ZrO2 in #29, polar orthorhombic structure with a > c > b, pulled along [100], all other stress components relaxed to zero; r²SCAN; lateral strain in the [010] direction at 1% elongation: -0.3 %; lateral strain in the [010] direction at 2.5% elongation: -0.7 %; lateral strain in the [010] direction at 3.8% elongation: -0.9 %; lateral strain in the [010] direction at 4.4% elongation: -1.0 %; lateral strain in the [010] direction at 5% elongation: -1.0 %; lateral strain in the [010] direction at 5.3% elongation: -1.0 %
Cu in #225, ordered alloy with In on 1 of 16 Cu sites, charge-neutral Cu15In supercell (Im-3m) under uniaxial tensile stress along [110]; r²SCAN; lateral strain normal to both the tensile axis and [001] at 1% elongation: 0.2 %; lateral strain normal to both the tensile axis and [001] at 2.5% elongation: 0.4 %; lateral strain normal to both the tensile axis and [001] at 5% elongation: 1.1 %; lateral strain normal to both the tensile axis and [001] at 6.2% elongation: 1.5 %; lateral strain normal to both the tensile axis and [001] at 7.5% elongation: 2.0 %; lateral strain normal to both the tensile axis and [001] at 10% elongation: 3.8 %
Mo in #229, ordered alloy with Ni on 1 of 16 Mo sites, charge-neutral Mo15Ni cell with Pm-3m symmetry, uniaxial tensile loading along [100], all other stress components relaxed to zero; r²SCAN; lateral strain in the [010] direction at 1% elongation: -0.3 %; lateral strain in the [010] direction at 2.5% elongation: -0.7 %; lateral strain in the [010] direction at 5% elongation: -1.4 %; lateral strain in the [010] direction at 7.5% elongation: -2.1 %; lateral strain in the [010] direction at 10% elongation: -2.8 %; lateral strain in the [010] direction at 11.2% elongation: -3.2 %
WSe2 in #194, 2H polytype, [10-10] uniaxial tension, all other stress components zero; r2SCAN+rVV10; lateral strain normal to both the tensile axis and [-12-10] at 15% elongation: -2.8 %; lateral strain normal to both the tensile axis and [-12-10] at 17.5% elongation: -3.2 %; lateral strain normal to both the tensile axis and [-12-10] at 20% elongation: -3.5 %; lateral strain normal to both the tensile axis and [-12-10] at 22.5% elongation: -3.9 %; lateral strain normal to both the tensile axis and [-12-10] at 25% elongation: -4.4 %; lateral strain normal to both the tensile axis and [-12-10] at 27.5% elongation: -4.7 %
MgF2 in #136, rutile-type, pulled along [100] with all other stress components at zero; r²SCAN; lateral strain in the [010] direction at 30% elongation: -12.3 %; lateral strain in the [010] direction at 32.5% elongation: -12.7 %
AlTi in #123, L1_0, uniaxial tensile stress along [110] with the remaining stress components relaxed to zero; r²SCAN (remark: past the first instability in r2SCAN); lateral strain normal to both the tensile axis and [001] at 16.2% elongation: -1.1 %; lateral strain normal to both the tensile axis and [001] at 17.5% elongation: -0.9 %
GaSb in F-43m, under a constant hydrostatic pressure of 4 GPa, in tension along [111], other stresses relaxed, stress and strain counted from the hydrostatic state; r²SCAN; lateral strain in the [1-10] direction at 1% elongation: -0.2 %; lateral strain in the [1-10] direction at 2.5% elongation: -0.6 %; lateral strain in the [1-10] direction at 5% elongation: -1.0 %; lateral strain in the [1-10] direction at 7.5% elongation: -1.4 %; lateral strain in the [1-10] direction at 10% elongation: -1.8 %; lateral strain in the [1-10] direction at 12.5% elongation: -2.1 %
RuSi in Pm-3m, in compression along [100], other stresses relaxed; r²SCAN (remark: past the first instability in r2SCAN); ε_trans (⊥ load, ⊥ [010]) at ε_axial = −12%: 3.3 %; ε_trans (⊥ load, ⊥ [010]) at ε_axial = −14%: 4.1 %; ε_trans (⊥ load, ⊥ [010]) at ε_axial = −16%: 5.9 %; ε_trans (⊥ load, ⊥ [010]) at ε_axial = −17%: 7.1 %; ε_trans (⊥ load, ⊥ [010]) at ε_axial = −18%: 8.4 %